Calculated properties

formula	space group	system	theory	result
SnSiO4	F222	-	SevenNet-l3i5+D3(BJ) (machine-learned potential)	highest zone-centre vibration of the computed cell 1154 cm⁻¹
zinc-blende indium(III) arsenide	-	Pb incorporated on the In sublattice, 25% Pb doping	DFT (PBEsol)	lattice constant a 6.204 Å; mean distance from the doped site to its 4 nearest neighbours 2.780 Å; change in volume per atom 5.658 %